{"formula": "cubic barium zirconium oxide", "sg": "Pm-3m", "case": "uniaxially strained by +2.25% along [001], zero transverse strain", "xc": "GGA-PBEsol", "remark": "doubtful", "harmonic average of the effective mass of holes over crystal directions [mₑ]": 1.226}
{"formula": "monoclinic GeO7Sc2Si", "sg": "Cm", "xc": "WC", "remark": "doubtful", "harmonic average of the effective mass of holes over crystal directions [mₑ]": 3.073}
{"formula": "hexagonal titanium orthosilicate", "sg": "P6_3mc", "case": "at the lattice parameters of SnSiO4", "xc": "LDA", "remark": "doubtful", "harmonic average of the effective mass of holes over crystal directions [mₑ]": 1.804}
{"formula": "monoclinic NaOH", "sg": "P21/m", "case": "+2% biaxial strain in the (001) plane", "xc": "PBE+D4", "remark": "doubtful", "harmonic average of the effective mass of holes over crystal directions [mₑ]": 1.367}
{"formula": "trigonal Al2InO6Y", "sg": "P-3m1", "xc": "GGA-PBEsol", "harmonic average of the effective mass of holes over crystal directions [mₑ]": 1.617, "VRH shear modulus G [GPa]": 88.10, "VRH Young's modulus [GPa]": 228.9, "elastic constant C11 [GPa]": 279.6, "elastic constant C12 [GPa]": 135.3}
{"formula": "InGaS2", "case": "sheet, on the lattice of InGaSe2", "xc": "PBE+SOC", "remark": "doubtful", "harmonic average of the effective mass of holes over crystal directions [mₑ]": 2.642}
{"formula": "trigonal Bi3GeScSe7", "sg": "P3m1", "xc": "GLLB-SC", "harmonic average of the effective mass of holes over crystal directions [mₑ]": 0.513}
{"formula": "monoclinic Mg5MnSe2Te4", "sg": "Cm", "xc": "GGA-PBE", "harmonic average of the effective mass of holes over crystal directions [mₑ]": 0.479, "largest local magnetic moment (spin contribution) [μ_B]": 4.263}